DFT results

With r2SCAN, we obtain for orthorhombic MgPdAuZn in Pmmm, #47 a mean Bader charge (Mg) of 1.62 e, a mean Bader charge (Pd) of -0.83 e, a mean Bader charge (Au) of -1.13 e and a mean Bader charge (Zn) of 0.35 e.
Calculations on Sr5Ti2N6 in C2/c with r2SCAN yield a mean Bader charge (Sr) of 1.46 e, a mean Bader charge (Ti) of 1.87 e and a mean Bader charge (N) of -1.84 e.
With r2SCAN, we obtain for monoclinic Y₄Ni₂Ru in C2/m, #12 a mean Bader charge (Y) of 1.40 e, a mean Bader charge (Ni) of -1.60 e and a mean Bader charge (Ru) of -2.38 e.
Calculations on tetragonal LaCrC in P4/nmm, #129 with r2SCAN+rVV10 yield a mean Bader charge (La) of 0.99 e, a mean Bader charge (Cr) of 0.82 e and a mean Bader charge (C) of -1.81 e.
Calculations on LaWBO6 in P21 with r2SCAN yield a mean Bader charge (La) of 2.32 e, a mean Bader charge (W) of 3.02 e, a mean Bader charge (B) of 2.43 e and a mean Bader charge (O) of -1.30 e.
With r2SCAN, we obtain for monoclinic ThMoTe₂O₉ in C2/c, #15 a mean Bader charge (Th) of 2.92 e, a mean Bader charge (Mo) of 2.74 e, a mean Bader charge (Te) of 2.45 e and a mean Bader charge (O) of -1.17 e.
Calculations on orthorhombic Zr₆CuZn₅ in Immm, #71 with r2SCAN yield a mean Bader charge (Zr) of 1.12 e, a mean Bader charge (Cu) of -1.18 e and a mean Bader charge (Zn) of -1.11 e.
With r2SCAN, we obtain for orthorhombic LaFe₆Al₆ in Immm, #71 a mean Bader charge (La) of 1.23 e, a mean Bader charge (Fe) of -0.89 e and a mean Bader charge (Al) of 0.69 e.
With r2SCAN, we obtain for orthorhombic Sr₂Pd₄Bi₃ in Cmce, #64 a mean Bader charge (Sr) of 1.38 e, a mean Bader charge (Pd) of -0.63 e and a mean Bader charge (Bi) of -0.08 e.
With r2SCAN, we obtain for LaInWO6 in P-31c a mean Bader charge (La) of 2.30 e, a mean Bader charge (In) of 2.00 e, a mean Bader charge (W) of 3.16 e and a mean Bader charge (O) of -1.25 e.
With r2SCAN+U, we obtain for LiMn2F6 in C2 a mean Bader charge (Li) of 0.93 e, a mean Bader charge (Mn) of 1.84 e and a mean Bader charge (F) of -0.77 e.
Calculations on rhombohedral ZnTe₆O₁₃ in R-3, #148 with r2SCAN yield a mean Bader charge (Zn) of 1.45 e, a mean Bader charge (Te) of 2.43 e and a mean Bader charge (O) of -1.23 e.
With r2SCAN, we obtain for monoclinic K₂Pd(NO₃)₄ in P2₁/c, #14 a mean Bader charge (K) of 0.91 e, a mean Bader charge (Pd) of 1.03 e, a mean Bader charge (N) of 0.90 e and a mean Bader charge (O) of -0.54 e.
With r2SCAN, we obtain for rhombohedral BaLa₂Ni₉ in R-3m, #166 a mean Bader charge (Ba) of 1.04 e, a mean Bader charge (La) of 1.20 e and a mean Bader charge (Ni) of -0.38 e.
With r2SCAN, we obtain for GaNbO4 in P2/c a mean Bader charge (Ga) of 2.06 e, a mean Bader charge (Nb) of 2.89 e and a mean Bader charge (O) of -1.24 e.
With r2SCAN, we obtain for cubic Pr₃Sb₅O₁₂ in I-43m, #217 a mean Bader charge (Pr) of 2.27 e, a mean Bader charge (Sb) of 1.89 e and a mean Bader charge (O) of -1.35 e.
With r2SCAN, we obtain for rhombohedral K₂PaTe₃O₁₂ in R-3m, #166 a mean Bader charge (K) of 0.93 e, a mean Bader charge (Pa) of 3.00 e, a mean Bader charge (Te) of 3.32 e and a mean Bader charge (O) of -1.23 e.
Calculations on tetragonal Mg₂Ru₂Ga in P4/mbm, #127 with r2SCAN yield a mean Bader charge (Mg) of 1.56 e, a mean Bader charge (Ru) of -1.50 e and a mean Bader charge (Ga) of -0.12 e.
Calculations on LaY3 in Cmcm with r2SCAN yield a mean Bader charge (La) of 0.00 e and a mean Bader charge (Y) of 0.06 e.
With r2SCAN, we obtain for tetragonal La₂Ni₄ZnSb₃ in P-4m2, #115 a mean Bader charge (La) of 1.53 e, a mean Bader charge (Ni) of -0.43 e, a mean Bader charge (Zn) of 0.01 e and a mean Bader charge (Sb) of -0.45 e.
Calculations on triclinic C₁₀H₁₅N₉Zn in P-1, #2 with r2SCAN+rVV10 yield a mean Bader charge (Zn) of 1.27 e, a mean Bader charge (C) of 0.30 e, a mean Bader charge (N) of -0.59 e and a mean Bader charge (H) of 0.07 e.
Calculations on C12H10N4O3 in P-1 with r2SCAN+rVV10 yield a mean Bader charge (C) of 0.35 e, a mean Bader charge (H) of 0.17 e, a mean Bader charge (O) of -0.76 e and a mean Bader charge (N) of -0.92 e.
With r2SCAN, we obtain for triclinic Bi₆Ti₃RuO₁₈ in P1, #1 a mean Bader charge (Bi) of 2.01 e, a mean Bader charge (Ti) of 2.30 e, a mean Bader charge (Ru) of 2.23 e and a mean Bader charge (O) of -1.18 e.
Calculations on monoclinic SrAlH₄I in C2/m, #12 with r2SCAN yield a mean Bader charge (Sr) of 1.57 e, a mean Bader charge (Al) of 2.30 e, a mean Bader charge (H) of -0.78 e and a mean Bader charge (I) of -0.75 e.